Simulation summary

Compound; System; Method; Remark; Result
HF₂⁻ cleavage of Si-O in Si(CF₃)(OH)₂-OSiH₃(aq), a cluster model of a low-κ film or a silane monolayer; plus 3 explicit H2O, etchant conc. 1 M, proceeding associatively; ωB97M-V/C-PCM//B3LYP-D4; "this method missed its lab check; in ωB97M-V/SMD it lies below a neighboring minimum, so is no barrier from that side; the vibrations don't confirm a saddle"; Gibbs free energy change from the isolated reactants to the second transition state (hydrogen transfer) at 25 °C 8.0 kJ mol⁻¹
cleavage of the Si-C bond of SiF₃-CH₂Cl by water in aqueous solution, with SiF₃-CH₂Cl as a cluster model of a low-k film as made or after a plasma; microsolvated by 3 additional waters, in pure water, associative channel; ωB97M-V/SMD//B3LYP-D4; "this method missed its lab check; in ωB97M-V/SMD it lies below a neighboring minimum, so is no barrier from that side"; Gibbs free energy change from the isolated reactants to the second transition state (hydrogen transfer) at 25 °C 13.1 kJ mol⁻¹
Si-Si bond cleavage in SiH₂(SiH₃)-SiH₃ (a cluster model of silicon) by HF₂⁻ in aqueous solution; 1 M etchant, no further explicit water, associative path; LC-ωPBE-D3(BJ)/SMD//B3LYP-D4; "this method missed its lab check; in ωB97M-V/SMD it lies below a neighboring minimum, so is no barrier from that side; with so few waters the separated reactants lie too high, so the etchant seems too reactive"; "Gibbs free energy ΔG at 25 °C of the second transition state, in which the Si–Si bond breaks, referenced to infinitely separated reactants 92.7 kJ mol⁻¹; ΔG(separated reactants → H-transfer TS3) at 25 °C 91.9 kJ mol⁻¹"
H₃O⁺-promoted acid hydrolysis of the Si–N bond at the SiF₂-NH unit of the silicon nitride model ring SiF₂NH(SiH₂NH)₃ in water; plus 3 explicit H2O, etchant conc. 1 M, proceeding associatively; r2SCAN-D4/SMD//B3LYP-D4; "this method missed its lab check; in ωB97M-V/SMD it lies below a neighboring minimum, so is no barrier from that side"; Gibbs free energy change from the isolated reactants to the second transition state (hydrogen transfer) at 25 °C 9.6 kJ mol⁻¹
N(CH₃)₄⁺-assisted Si–Ge cleavage by aqueous OH⁻ in the SiH(GeH₃)₂-GeH₃ model of SiGe; with 3 extra water molecules treated explicitly, 1 mol L⁻¹ preassembled etchant, via an associative pathway; LC-ωPBE-D3(BJ)/SMD//B3LYP-D4; "this method missed its lab check; no saddle was found, so a constrained structure stands in for it"; Gibbs free energy of TS2 (Si–Ge bond cleavage) relative to the separated reactants at 25 °C 51.6 kJ mol⁻¹
aqueous cleavage of the Zn-O bond of Zn(OH)(H2O)2-OZn(OH)(H2O)2 (a cluster model of an oxide of In, Ga, Zn or Sn, such as IGZO or ITO) by NH2OH (by its O); 3 extra explicit H2O, [etchant] = 1 M, incoming ligand coordinates to the metal first; r2SCAN-D4/SMD//B3LYP-D4; "this method missed its lab check; includes the metal's uptake of water; the metal may hold too few waters; forms with a further bridge, which can be much lower, were left out"; "Gibbs free energy of TS2 (Zn–O bond cleavage) relative to the separated reactants at 25 °C 6.6 kJ mol⁻¹; product-complex free energy at 25 °C, referenced to the free reactants -5.6 kJ mol⁻¹"
the aqueous cleavage of the Si-N bond of SiH(OH)2-NHSiH3 (a cluster model of silicon nitride) by two HF; 3 further explicit waters, etchant at 1 mol/L, its parts already together, associative path; ωB97M-V/C-PCM//B3LYP-D4; "this method missed its lab check; in ωB97M-V/SMD it lies below a neighboring minimum, so is no barrier from that side"; Gibbs free energy of TS2 (Si–N bond cleavage) relative to the separated reactants at 25 °C -16.6 kJ mol⁻¹
aqueous-phase Si–Cl scission of SiH₃-Cl by HF; plus 3 explicit H2O, etchant conc. 1 M, proceeding associatively; PBE0-D3(BJ)/SMD//B3LYP-D4; "this method missed its lab check; no saddle was found, so a constrained structure stands in for it"; Gibbs free energy of TS2 (Si–Cl bond cleavage) relative to the separated reactants at 25 °C 15.3 kJ mol⁻¹
Si-N bond breaking by OH⁻(aq) in SiCN modeled as a SiF₃-NHCH₃ cluster; plus 3 explicit H2O, etchant conc. 1 M, proceeding associatively; r2SCAN-D4/SMD//B3LYP-D4; "this method missed its lab check; in ωB97M-V/SMD it lies below a neighboring minimum, so is no barrier from that side"; Gibbs free energy change from the isolated reactants to the second transition state (involving 2 H transfers) at 25 °C -0.9 kJ mol⁻¹
Si–O scission in Si(OH)F₂-OH by HF(aq); plus 3 explicit H2O, etchant conc. 1 M, proceeding associatively; LC-ωPBE-D3(BJ)/SMD//B3LYP-D4; "this method missed its lab check; in ωB97M-V/SMD it lies below a neighboring minimum, so is no barrier from that side"; Gibbs free energy change from the isolated reactants to the second transition state (hydrogen transfer) at 25 °C 10.0 kJ mol⁻¹
cleavage of the Si–O bond in SiF₃-OH by aqueous H₂PO₄⁻; plus 3 explicit H2O, etchant conc. 1 M, proceeding associatively; r2SCAN-D4/SMD//B3LYP-D4; "this method missed its lab check; in ωB97M-V/SMD it lies below a neighboring minimum, so is no barrier from that side"; Gibbs free energy change from the isolated reactants to the second transition state (hydrogen transfer) at 25 °C -1.1 kJ mol⁻¹
aqueous cleavage of the Ge-Si bond of Ge(OH)-Si at a corner of a ten-atom cage cut from silicon and capped with H, as on a (111) face, with Si elsewhere (a cluster model of SiGe) by OH⁻; plus 3 explicit H2O, etchant conc. 1 M, proceeding associatively; ωB97M-V/SMD//B3LYP-D4; "this method missed its lab check; no saddle was found, so a constrained structure stands in for it"; Gibbs free energy of TS2 (Ge–Si bond cleavage) relative to the separated reactants at 25 °C 71.7 kJ mol⁻¹
wet chemical oxidation of the Zn-S bond in ZnS (cluster model Zn(OH)(H₂O)₂-SH) by aqueous H₂O₂; explicit solvation by 3 extra waters, 1 molar etchant, oxidation in more than one elementary step; ωB97M-V/SMD//B3LYP-D4; "this method missed its lab check; probably too high, as this functional overestimates saddles with a long O-O bond; includes the metal's uptake of water; the metal may hold too few waters"; Gibbs energy of the second transition state relative to the separated reactants (Zn-O forms, S-O forms, Zn-S breaks, O-O breaks and H transfer, 25 °C) 122.3 kJ/mol
Si-Si bond cleavage in Si(SiH₃)(OH)₂-SiH₃ (a cluster model of silicon) by OH⁻ in aqueous solution; plus 4 explicit H2O, etchant conc. 1 M, proceeding associatively; DLPNO-CCSD(T)/CBS//B3LYP-D4 plus ωB97M-V/SMD solvation; "this method missed its lab check; in ωB97M-V/SMD it lies below a neighboring minimum, so is no barrier from that side"; Gibbs free energy ΔG at 25 °C of the second transition state, in which the Si–Si bond breaks, referenced to infinitely separated reactants 16.0 kJ mol⁻¹
the aqueous cleavage of the Si-N bond of Si(NH2)F2-N(SiH3)2 (a cluster model of silicon nitride) by water (helped by NH3); 3 further explicit waters, etchant at 1 mol/L, associative path; ωB97M-V/C-PCM//B3LYP-D4; "this method missed its lab check; in ωB97M-V/SMD it lies below a neighboring minimum, so is no barrier from that side"; "Gibbs free energy change from the isolated reactants to the second transition state (involving 2 H transfers) at 25 °C 27.7 kJ mol⁻¹; Gibbs energy change from the isolated reactants to the fifth transition state (H transfer) at 25 °C -19.1 kJ mol⁻¹"
Si-O bond breaking by HF₂⁻(aq) in SiO₂ modeled as a Si(OH)₂F-OSi(OH)₃ cluster; plus 4 explicit H2O, etchant conc. 1 M, proceeding associatively; ωB97M-V/SMD//B3LYP-D4; "this method missed its lab check; the vibrations don't confirm a saddle"; relative Gibbs energy of TS2 (Si-O cleavage and H transfer, 25 °C, separated reactants = 0) 29.9 kJ mol⁻¹
wet chemical oxidation of the Cd-Te bond in CdTe (cluster model Cd(OH)(H₂O)₂-TeH) by aqueous Br₂; explicit solvation by 3 extra waters, 1 molar etchant, oxidation in more than one elementary step; PBE0-D3(BJ)/SMD//B3LYP-D4; "this method missed its lab check; no saddle was found, so a constrained structure stands in for it; in ωB97M-V/SMD it lies below a neighboring minimum, so is no barrier from that side; a structure keeps a stray imaginary mode; includes the metal's uptake of water; the metal may hold too few waters"; Gibbs free energy ΔG at 25 °C of the second transition state, in which the Br–Br bond breaks, referenced to infinitely separated reactants -96.2 kJ mol⁻¹
aqueous cleavage of the Si-Si bond of Si(OH)-Si at a corner of a ten-atom cage cut from silicon and capped with H, as on a (111) face (a cluster model of silicon) by water (helped by H3PO4); plus 3 explicit H2O, etchant conc. 1 M, proceeding associatively; ωB97M-V/SMD//B3LYP-D4; "this method missed its lab check; no saddle was found, so a constrained structure stands in for it; in ωB97M-V/SMD it lies below a neighboring minimum, so is no barrier from that side"; Gibbs free energy ΔG at 25 °C of the second transition state, in which the Si–Si bond breaks, referenced to infinitely separated reactants 97.8 kJ mol⁻¹
wet chemical oxidation of the In-P bond in InP (cluster model In(OH)₂(H₂O)-PH₂) by aqueous H₂O₂; explicit solvation by 6 extra waters, 1 molar etchant, oxidation in more than one elementary step; ωB97M-V/SMD//B3LYP-D4; "this method missed its lab check; probably too high, as this functional overestimates saddles with a long O-O bond; includes the metal's uptake of water; the metal may hold too few waters"; G(TS2) − G(separated reactants) at 25 °C (TS2: P–O formation, In–P and O–O cleavage) 101.3 kJ mol⁻¹
reaction of HCl with the zirconium silicate model compound ZrF₃-OSi(OH)₃ to break the Zr–O bond under aqueous conditions; 3 more waters included explicitly, 1 mol dm⁻³ etchant with its components already associated, metal first takes up the new ligand; r2SCAN-D4/SMD//B3LYP-D4; "this method missed its lab check; in ωB97M-V/SMD it lies below a neighboring minimum, so is no barrier from that side; includes the metal's uptake of water; the metal may hold too few waters; forms with a further bridge, which can be much lower, were left out"; Gibbs free energy change from the isolated reactants to the second transition state (hydrogen transfer) at 25 °C -62.8 kJ mol⁻¹
the aqueous cleavage of the Sn-O bond of Sn(OH)-OSnOH (a cluster model of SnO) by H2O2 (keeping its O-O bond); 3 further explicit waters, etchant at 1 mol/L, a path on which the metal first binds the new group; PBE0-D3(BJ)/SMD//B3LYP-D4; "this method missed its lab check; in ωB97M-V/SMD it lies below a neighboring minimum, so is no barrier from that side; includes the metal's uptake of water; the metal may hold too few waters; forms with a further bridge, which can be much lower, were left out"; ΔG_TS2 (Sn-O bond forming + H transfer, T = 25 °C, relative to the free reactants) -70.5 kJ mol⁻¹
water-mediated, AcOH-assisted scission of the Si–N bond in Si(NH₂)₃–N(SiH₃)₂ (silicon nitride cluster model) in aqueous solution; plus 3 explicit H2O, etchant conc. 1 M, proceeding associatively; ωB97M-V/C-PCM//B3LYP-D4; "this method missed its lab check; in ωB97M-V/SMD it lies below a neighboring minimum, so is no barrier from that side"; Gibbs free energy change from the isolated reactants to the second transition state (hydrogen transfer) at 25 °C 13.9 kJ mol⁻¹
reaction of Si(OH)₃-H with aqueous H₃O⁺ that breaks the Si-H bond by acid hydrolysis; plus 3 explicit H2O, etchant conc. 1 M, proceeding associatively; DLPNO-CCSD(T)/CBS//B3LYP-D4 plus ωB97M-V/SMD solvation; "this method missed its lab check; in ωB97M-V/SMD it lies below a neighboring minimum, so is no barrier from that side; a structure keeps a stray imaginary mode; probably too high, as the hydronium must stay beside the bond"; Gibbs free energy change from the isolated reactants to the second transition state (hydrogen transfer) at 25 °C 70.1 kJ mol⁻¹
rupture of the B–O bond of B(OH)₂-OSi(OH)₃ (a molecular model of borosilicate glass) by the OH⁻ anion in water; plus 2 explicit H2O, etchant conc. 1 M, proceeding associatively; PBE0-D3(BJ)/SMD//B3LYP-D4; "this method missed its lab check; in ωB97M-V/SMD it lies below a neighboring minimum, so is no barrier from that side"; Gibbs free energy change from the isolated reactants to the second transition state (involving 2 H transfers) at 25 °C -1.4 kJ mol⁻¹
wet-chemical oxidation of the Si-C bond in a SiOCH low-k dielectric (Si(OSiH₃)₂(OH)-CH₃ cluster) by aqueous H₂SO₅; stepwise oxidation mechanism, with 3 additional explicit waters, etchant as a preformed complex at 1 M; ωB97M-V/SMD//B3LYP-D4; "this method missed its lab check; probably too high, as this functional overestimates saddles with a long O-O bond"; Gibbs energy of the second transition state relative to the separated reactants (C-O forms, Si-C breaks, O-O breaks and 2 H transfers, 25 °C) 173.6 kJ/mol
breaking of the Ta-O bond in a cluster model of Ta₂O₅, TaO(OH)₂-OTaO(OH)₂, on reaction with HF in the aqueous phase; 2 extra explicit H2O, [etchant] = 1 M, incoming ligand coordinates to the metal first; ωB97M-V/SMD//B3LYP-D4; "this method missed its lab check; the vibrations don't confirm a saddle; includes the metal's uptake of water; the metal may hold too few waters; forms with a further bridge, which can be much lower, were left out"; Gibbs free energy of TS2 (Ta–O bond cleavage) relative to the separated reactants at 25 °C -32.1 kJ mol⁻¹
neutral aqueous hydrolysis of Si(OH)₃-F at the Si–F bond; microsolvated by 4 additional waters, in pure water, associative channel; ωB97M-V/SMD//B3LYP-D4; "this method missed its lab check; in ωB97M-V/SMD it lies below a neighboring minimum, so is no barrier from that side"; Gibbs free energy change from the isolated reactants to the second transition state (hydrogen transfer) at 25 °C 40.8 kJ mol⁻¹
reaction of HF with the titanium silicate model compound TiF₃-OSi(OH)₃ to break the Ti–O bond under aqueous conditions; 3 extra explicit H2O, [etchant] = 1 M, incoming ligand coordinates to the metal first; ωB97M-V/SMD//B3LYP-D4; "this method missed its lab check; in ωB97M-V/SMD it lies below a neighboring minimum, so is no barrier from that side; includes the metal's uptake of water; the metal may hold too few waters; forms with a further bridge, which can be much lower, were left out"; Gibbs free energy change from the isolated reactants to the second transition state (hydrogen transfer) at 25 °C -42.8 kJ mol⁻¹
the aqueous cleavage of the B-O bond of B(OH)2-OSi(OH)3 (a cluster model of borosilicate glass) by acid hydrolysis with H3O⁺; 2 further explicit waters, etchant at 1 mol/L, associative path; r2SCAN-D4/SMD//B3LYP-D4; "this method missed its lab check; in ωB97M-V/SMD it lies below a neighboring minimum, so is no barrier from that side; a structure keeps a stray imaginary mode; probably too high, as the hydronium must stay beside the bond"; Gibbs free energy change from the isolated reactants to the second transition state (hydrogen transfer) at 25 °C 56.2 kJ mol⁻¹
the aqueous cleavage of the Y-O bond of Y(OH)2(H2O)-OSi(OH)3 (a cluster model of a silicate of Y) by HF2⁻; 3 further explicit waters, etchant at 1 mol/L, a path on which the metal first binds the new group; ωB97M-V/SMD//B3LYP-D4; "this method missed its lab check; includes the metal's uptake of water; the metal may hold too few waters; forms with a further bridge, which can be much lower, were left out"; "ΔG‡(TS2) with respect to the separated reactants for Y–F bond formation at 25 °C -82.2 kJ mol⁻¹; Gibbs free energy of TS3 (Y-O bond cleavage) relative to the separated reactants at 25 °C -78.3 kJ mol⁻¹"
aqueous cleavage of the Si-Cl bond of Si(SiH3)3-Cl (a cluster model of silicon after a halogen's etch) by HO2⁻ (keeping its O-O bond); plus 3 explicit H2O, etchant conc. 1 M, proceeding associatively; LC-ωPBE-D3(BJ)/SMD//B3LYP-D4; "this method missed its lab check; no saddle was found, so a constrained structure stands in for it; in ωB97M-V/SMD it lies below a neighboring minimum, so is no barrier from that side"; Gibbs free energy of TS2 (Si–Cl bond cleavage) relative to the separated reactants at 25 °C -49.9 kJ mol⁻¹
oxidation of edge-site SiH-H at its Si-H bond on a Si₁₀ cage cluster capped with H (a model of the silicon (100) surface) by H₂O₂ in the presence of NH₃ in water; stepwise oxidation mechanism, with 3 additional explicit waters, etchant as a preformed complex at 1 M; ωB97M-V/C-PCM//B3LYP-D4; "this method missed its lab check; probably too high, as this functional overestimates saddles with a long O-O bond"; free energy of the second transition state (H–O bond forming, Si–H and O–O bonds breaking, hydrogen transfer) with respect to the isolated reactants at 25 °C 115.6 kJ mol⁻¹